DFT results

An O atom (bonded to 1 Ga and 3 Zn; 3.75 Å from the defect) at an O vacancy (charge 0; the missing O was bonded to 3 In; nearest metals In at 1.8 Å, In at 2.0 Å, In at 2.5 Å, Zn at 3.4 Å and Ga at 3.5 Å) in amorphous phase of In-Ga-Zn-O with 2:3:1 cation stoichiometry was studied in DFT-r2SCAN (remark: such values missed their lab check; a learned potential made the glass), where its nuclear quadrupole coupling constant C_Q of ¹⁷O equals -1.74 MHz and its electric field gradient asymmetry parameter equals 0.59. Within r2SCAN+rVV10, Ba- and W-codoped o-HfO2 (Pca2₁), Ba at 3.12% and W at 3.12% of the cation sublattice (stress-free, one quasi-random Hf30BaWO64 cell) is found to have an average clamped static dielectric constant of 23.1, an ε11^S (static, a = long axis) of 20.4, a strain-clamped static dielectric constant εbb of 25.4 and a clamped static relative permittivity along the polar axis c of 23.5. The band of the wag of H bonded to Mo and Si (the higher in wavenumber of 2 such; one mode per cell) at the reacting site before the step SiH2Cl* → SiH2* + Cl* (earlier: SiH2Cl2 dissociates at its bond to Cl) on uncovered (110) face of molybdenum (1.1 nm² cell) was studied in r2SCAN+rVV10 (remark: such values missed their lab check in r2SCAN+rVV10), where its harmonic frequency equals 566 cm-1 and its vibrational wavenumber in the harmonic approximation with hydrogen exchanged for deuterium equals 405 cm-1. Within DD-r2SCAN, a defect pair of a C dopant on an O site and an O-site vacancy (CO–VO) in α-quartz silica in P3221 (net spin 1 μB at charge +3 and 0 μB at charge +2, in a metastable form at charge +2) (remark: one charge is never the lowest (negative U); a lower electronic state was found; the pair isn't bound at some charges; an unsure charge correction) is found to have a transition level ε(2+/3+) measured from the VBM of 3.97 eV and a transition level ε(2+/3+) measured down from the CBM of 6.61 eV.